Simulation summary

| Compound | Space group | Case | Method | Remark | Result |
|---|---|---|---|---|---|
| Fe2SiSe | Cmcm | - | SevenNet-l3i5 (machine-learned potential) | doubtful: it relaxed to a cell whose proportions differ from the given one's by over 8% | formation energy from the elements -0.34 eV/atom |
| Ba2PtCuBi2 | P-6m2 | - | rSCAN | - | density of states within about 0.4 eV of the Fermi energy 0.468 states/eV per atom |
| MgAlB4 | P6/mmm | 1:1 superlattice | OFR2 | - | density of states within about 0.4 eV of the Fermi energy 0.114 states/eV per atom |
| MgCoPtSi2 | C2/m | 1:1 superlattice | PET-OMat-S (machine-learned potential) | - | volume per atom 15.4 Å³/atom |